Calculated properties

r²SCAN ΔSCF on r²SCAN+rVV10 geometries gives a surface O atom (bonded to 2 Si, and to Hf of the adsorbate; 1.4 Å below the adsorbate-free surface's top heavy atom; one of 2 alike) beside intact adsorbed HfF4 on amorphous SiO2 with 4.1 Si-CH3 per nm² (coverage 0.69 per nm²) (remark: its lab check passed, but had no case like this; one small patch, and a learned potential made the glass) a BE(O 1s) relative to E_vac of the surface prior to adsorption (single-line experimental calibration) of 537.62 eV, an O 1s core-level shift with respect to the substrate line of 0.29 eV, an initial-state contribution to the substrate-referenced oxygen 1s binding-energy shift of 0.30 eV and a final-state component of the O 1s CLS (referenced to the substrate line) of -0.01 eV.